When Ga2SeS (space group R3m) is calculated with r2SCAN+rVV10, the heat of formation is -0.71 eV/atom.
We ran r2SCAN+rVV10 on AuInHfO5 (space group P4212) and found that its density ρ is 10.45 g cm⁻³, its energy relative to competing phases is 106 meV atom⁻¹ and its cohesive energy is 5.43 eV/atom.